Simulation summary

RuFe4 (space group Fmmm), +5.4% shear strain between [001] and [100] / PBEsol / calculated band gap: 0.00 eV
rhombohedral LaYAl<sub>2</sub>S<sub>6</sub> (space group R32), -1.2% biaxial strain in the (0001) plane / PBE / calculated band gap: 1.38 eV
rhombohedral Ti<sub>2</sub>Si<sub>3</sub>C<sub>5</sub> (space group R3m) / rev-vdW-DF2 / calculated band gap: 0.00 eV
tetragonal KMgYN<sub>2</sub> (space group P-4m2), at 2 GPa / TPSS / calculated band gap: 1.26 eV
orthorhombic WNbO<sub>4</sub> (space group Cmmm), +3% biaxial strain in the (001) plane / rev-vdW-DF2 / calculated band gap: 0.00 eV
rhombohedral CuGaAsCl (space group R3m) / LDA / calculated band gap: 0.00 eV
trigonal Ga<sub>2</sub>Al<sub>4</sub>N<sub>3</sub>Sb<sub>3</sub> (space group P3m1), at 1 GPa / r²SCAN+rVV10 / calculated band gap: 0.00 eV
orthorhombic HfTi<sub>3</sub>O<sub>8</sub> (space group Cmmm), +1.5% uniaxial strain along [010] / GW (G₀W₀@PBE) / calculated band gap: 3.38 eV